Computed values

Within r2SCAN meta-GGA, NiAs-type SnCu [P6_3/mmc, hexagonal] is found to have a nearest neighbours (Cu–Cu) of 2.51 Å and a nearest neighbours (Cu–Sn) of 2.70 Å.
Within r2SCAN meta-GGA, CuAg2Cs3F9 [P-3m1, trigonal] is found to have a nearest neighbours (Cu–F) of 1.95 Å, a nearest neighbours (Ag–F) of 2.23 Å and a nearest neighbours (Cs–F) of 3.05 Å.
Within r2SCAN meta-GGA, PtIrMg2 [Fm-3m, cubic] is found to have a nearest neighbours (Mg–Ir) of 2.69 Å and a nearest neighbours (Mg–Pt) of 2.69 Å.
Within r2SCAN meta-GGA, Zn7PdCa2 [P-4m2, tetragonal] is found to have a nearest neighbours (Zn–Zn) of 2.47 Å, a nearest neighbours (Pd–Zn) of 2.53 Å and a nearest neighbours (Ca–Zn) of 3.17 Å.
Zn2IrMg2 [C2/c, monoclinic] was studied in r2SCAN meta-GGA, where its nearest neighbours (Zn–Zn) equals 2.59 Å, its nearest neighbours (Ir–Zn) equals 2.66 Å and its nearest neighbours (Mg–Zn) equals 2.69 Å.
Fe9Mo2Zr [R-3m, rhombohedral] was studied in r2SCAN meta-GGA, where its nearest neighbours (Fe–Fe) equals 2.38 Å, its nearest neighbours (Mo–Fe) equals 2.74 Å and its nearest neighbours (Zr–Fe) equals 2.79 Å.
In4AuNiSr2 [Amm2, orthorhombic] was studied in r2SCAN meta-GGA, where its nearest neighbours (Ni–In) equals 2.67 Å, its nearest neighbours (Au–In) equals 2.83 Å, its nearest neighbours (Sr–Ni) equals 3.12 Å and its nearest neighbours (Sr–Au) equals 3.20 Å.
Zr2Mn2In [Cmmm] was studied in r2SCAN meta-GGA, where its nearest neighbours (Mn–Mn) equals 2.66 Å, its nearest neighbours (Mn–In) equals 2.82 Å and its nearest neighbours (Zr–Mn) equals 2.92 Å.
Zr2Se3 [C2/c] was studied in r2SCAN meta-GGA, where its nearest neighbours (Zr–Se) equals 2.66 Å.
Pu7GeBr12 [R-3] was studied in r2SCAN+U, where its nearest neighbours (Pu–Ge) equals 2.95 Å and its nearest neighbours (Pu–Br) equals 3.01 Å.
Y2Ni3Ge4 [Cmce] was studied in r2SCAN meta-GGA, where its nearest neighbours (Ni–Ge) equals 2.39 Å and its nearest neighbours (Y–Ge) equals 2.94 Å.
Within r2SCAN meta-GGA, BiPd6Ce [P4/mmm, tetragonal] is found to have a nearest neighbours (Ce–Pd) of 2.88 Å, a nearest neighbours (Pd–Pd) of 2.88 Å and a nearest neighbours (Pd–Bi) of 2.92 Å.
Within r2SCAN meta-GGA, TaPdBa4O8 [Cmmm, orthorhombic] is found to have a nearest neighbours (Ta–O) of 1.97 Å, a nearest neighbours (Pd–O) of 2.06 Å and a nearest neighbours (Ba–O) of 2.62 Å.
Within r2SCAN meta-GGA, FeCoNiAl [F-43m] is found to have a nearest neighbours (Co–Al) of 2.48 Å, a nearest neighbours (Fe–Co) of 2.48 Å and a nearest neighbours (Fe–Ni) of 2.48 Å.
C12H24Br8Fe3N24 [P-3, trigonal] was studied in r2SCAN+rVV10, where its nearest neighbours (C–H) equals 1.08 Å, its nearest neighbours (N–N) equals 1.29 Å, its nearest neighbours (C–N) equals 1.33 Å, its nearest neighbours (Fe–N) equals 1.96 Å and its nearest neighbours (Fe–Br) equals 2.33 Å.
Within r2SCAN meta-GGA, Re2RaO6 [Cmmm, orthorhombic] is found to have a nearest neighbours (Re–O) of 1.89 Å and a nearest neighbours (Ra–O) of 2.66 Å.